{"formula": "4H-type SrSnO3", "case": "stress-free, space group P31c", "xc": "r2SCAN+rVV10", "remark": "not checked against measurements; the 4H hexagonal cell's phonons weren't tested", "average bond length dav of Sr [angstrom]": 2.586, "CN_eff(Sr)": 6.1, "average bond length dav of Sn [angstrom]": 2.070, "CN_eff(Sn)": 6}
{"formula": "thermal ALD cycle ScCl3 → purge → AlI3 → purge → H2 → purge for Al3Sc on the Al/Sc-terminated (111) surface of Al3Sc", "case": "doses: 10 Pa for 2 s then 100 Pa for 10 s then 100 Pa for 10 s, with 5 s purges", "xc": "a mean-field microkinetic model on r2SCAN+rVV10//rev-vdW-DF2 (worse than guessing on published processes)", "remark": "this model missed its lab check; no growth of Al3Sc, with solid ScI3 favoured; that may be false, as this functional puts deposition too far uphill", "net number of Al atoms deposited per unit area per cycle at 100 °C [atoms/nm²]": 0.00, "net number of Sc atoms deposited per unit area per cycle at 100 °C [atoms/nm²]": 0.00}
{"formula": "amorphous In-Ga-Zn oxide (In:Ga:Zn = 4:2:3)", "case": "O atom (of a hydroxyl; neighbours Zn at 1.98 Å (which has 4 O), Zn at 2.05 Å (4 O), Zn at 2.06 Å (4 O); H at 0.989 Å; 0.99 Å from the defect) at interstitial H (charge +1; as a hydroxyl; nearest metals Zn at 2.3 Å, Zn at 2.4 Å, Zn at 2.8 Å, In at 2.9 Å and Zn at 2.9 Å), 1 eV broadening, energy scale calibrated to ZnO's measured peak", "xc": "r2SCAN with a full core hole", "remark": "not checked against measurements; a learned potential made the glass", "cross section at the 1st of 2 maxima in the O K-edge NEXAFS spectrum [Mb]": 1.50, "X-ray absorption cross-section σ at the 2nd of 2 O K-edge peaks [Mb]": 0.48}
{"formula": "amorphous Ta2O5 surface with an OH density of 4.7 nm⁻²", "case": "HfCl4 adsorbed on a full inhibitor layer of bis(dimethylamino)dimethylsilane (bound by SiMe2(NMe2)2 + H* → SiC4H12N* + C2H7N; 3.1 per nm²), 1.27 nm² cell", "xc": "HSE06-D3(BJ)//r2SCAN+rVV10", "remark": "not checked against measurements; one patch of a glass that a learned potential made; the slab has a lower form", "ΔE_ads for the molecularly adsorbed state (negative = stable) [eV]": -0.53}
{"formula": "Ta2Si", "sg": "I4/mcm", "case": "native Si interstitial", "xc": "r2SCAN + transition-state theory with r2SCAN vibrations", "remark": "this method missed its lab check on diffusion in compounds; a lower path may exist", "log₁₀(Dd / cm² s⁻¹) of the defect itself at 300 °C, perpendicular to the c axis": -20.4}
{"formula": "O2(ads) on TiN(111) with oxygen termination (1 ML, next nitrogen sites) and an H:O ratio of 1:3 in the terminating layer, H being bound to O", "case": "coverage 1.08 per nm², intact", "xc": "vdW-DF2", "remark": "not checked against measurements; an idealized termination; at best metastable, as a reacted form is lower in r2SCAN+rVV10; a bond of the surface opens", "adsorption energy E_ads (negative = exothermic) [eV]": -3.13}
{"formula": "surface-hydroxylated m-HfO2(-111) (2.3 OH_t and 2.3 OH_br per nm²)", "case": "C atom (bonded to H and 2 C; one of 3 alike) of intact adsorbed MgCp2, coverage 0.76 per nm²", "xc": "PBEsol ΔSCF on r2SCAN+rVV10 geometries", "remark": "its lab check passed, but had no case like this; partly dissociated, with a bond stretched by over 18%", "EB(C 1s) (adsorbate-free surface E_vac = 0, calibrated to one experimental line) [eV]": 288.33}
{"formula": "BCl3/In0.5Ga0.5As(110), clean surface", "case": "coverage 0.69 per nm², intact", "xc": "rev-vdW-DF2//r2SCAN+rVV10", "remark": "the same calculation in r2SCAN+rVV10 missed its lab check; the alloy is an ordered stand-in", "adsorption energy E_ads (negative = exothermic) [eV]": -1.07}
{"formula": "normal-density SiO2 continuous random network generated by bond switching", "case": "one triplet O2 molecule, at one cell's bottleneck, in a ring of 7 Si and 7 O atoms, centred 2.36 Å from the nearest atom of the undisturbed glass, closest contact O to O 2.48 Å, at the transition state", "xc": "r2SCAN+rVV10", "remark": "the glass is a bond-switching model; the search can miss sites where the gas takes an electron or reacts", "largest harmonic wavenumber of the guest species with the host immobilized [cm-1]": 1610, "guest harm. vib. freq. (2nd highest, glass fixed) [cm-1]": 280, "3rd highest harmonic eigenfrequency of the guest with the glass immobilised [cm-1]": 270, "4th highest harmonic vibrational wavenumber of the guest in the rigid glass [cm-1]": 150, "5th highest harmonic vibrational wavenumber of the guest in the rigid glass [cm-1]": 130}
{"formula": "bare Mo(110)", "case": "S atom (in C6H13S; bonded to C, and to 4 Mo of the surface) of reacted HexSH (split into C6H13S (on Mo) and H (on Mo)), coverage 0.89 per nm²", "xc": "RPBE ΔSCF on r2SCAN+rVV10 geometries", "remark": "its lab check passed, but had no case like this; other products may be lower", "binding energy of the S 2p3/2 photoemission line (zero at the Fermi level, calibrated using one measured line) [eV]": 162.94}
{"formula": "a-InGaZnO4 (cooling rate 3 K/ps)", "case": "In atom (neighbours O at 2.08, 2.08, 2.15 and 2.20 Å; H at 1.82 Å; nearest metal In at 3.17 Å; 1.82 Å from the defect) at interstitial H (charge -1; as H on metal; nearest metals In at 1.8 Å, Ga at 2.7 Å, Zn at 2.9 Å, Ga at 2.9 Å and In at 2.9 Å)", "xc": "r2SCAN ΔSCF", "remark": "not checked against measurements; a learned potential made the glass; usually not the lowest form at this charge; includes a lasting rearrangement of the glass; without the cell's charged background, about 0.2 eV higher per unit of positive charge", "In 3d core-level binding energy shift relative to the In average in the defect-free film [eV]": -0.26}
{"formula": "amorphous Al2O3 surface with an OH density of 7.2 nm⁻²", "case": "reaction O-[C4H12NSi]* + AlMe3 → O-AlMe2* + [C4H12NSi]Me (AlMe3 = trimethylaluminium) at a full inhibitor layer of bis(dimethylamino)dimethylsilane (bound by SiMe2(NMe2)2 + H* → SiC4H12N* + C2H7N; 1.8 per nm²), 1.11 nm² cell, gas at 10 Pa", "xc": "transition-state theory on rev-vdW-DF2//r2SCAN+rVV10", "remark": "not checked against measurements; from a constrained structure, not a true saddle; one patch of a glass that a learned potential made; the slab has a lower form; with estimated vibrations", "base-10 logarithm of the per-site net rate in s⁻¹ at 150 °C, assuming no competing reactions": -9.9, "base-10 logarithm of the per-site net rate in s⁻¹ at 250 °C, assuming no competing reactions": -7.1, "base-10 logarithm of the per-site net rate in s⁻¹ at 350 °C, assuming no competing reactions": -6.3}
{"formula": "single interstitial Mo atom in a-Ru50Ta50", "case": "relaxed from the largest voids, mean over sites", "xc": "PBEsol on r2SCAN geometries", "remark": "the same calculation in r2SCAN missed its lab check; a learned potential made the glass; single hops understate the barrier to diffusion", "min Em (single hop) [eV]": 1.62}
{"formula": "a-In–Ga–Zn–O with cation ratio In:Ga:Zn = 1:1:2", "case": "O atom (bonded to 1 Ga and 2 Zn; 2.71 Å from the defect) at an O vacancy holding one H (charge +1; as H on metal; the missing O was bonded to 1 In, 1 Ga and 2 Zn; nearest metals Zn at 1.9 Å, Ga at 1.9 Å, In at 2.2 Å, Zn at 2.4 Å and In at 3.4 Å)", "xc": "r2SCAN meta-GGA", "remark": "not checked against measurements; a learned potential made the glass; without the cell's charged background, about 0.2 eV higher per unit of positive charge; with the core hole its sign may differ", "initial-state chemical shift of the O 1s binding energy from its mean in the defect-free film [eV]": -0.09, "initial-state contribution to the O 1s binding energy shift, referenced to the same atom with no defect present [eV]": 0.14}
{"formula": "the gas-phase dissociative ionization e⁻ + CCl3O → COCl2 + Cl⁺ + 2 e⁻", "case": "parent molecule: trichloromethoxy radical", "xc": "B2GP-PLYP-D3(BJ)//ωB97X-D3(BJ)", "remark": "not checked against measurements", "reaction threshold energy from thermochemistry at 0 K [eV]": 12.07}
{"formula": "pair of neutral N and Sc atoms in vacuum", "case": "lowest electronic state found, spin-unrestricted", "xc": "scalar-relativistic r2SCAN", "remark": "the basis may hold a barely bound electron too tightly; spin-contaminated, so the true ground state's may differ", "Nα − Nβ at R = 0.5 Å": 0.00}